First-principles data

Calculations on SrLa2SnO6 in R-3 with PBEsol (remark: without LO-TO splitting) yield a top optical phonon of 604 cm⁻¹.
With PBEsol, we obtain for Hf3ON in R3m a volume of 13.6 Å³ per atom.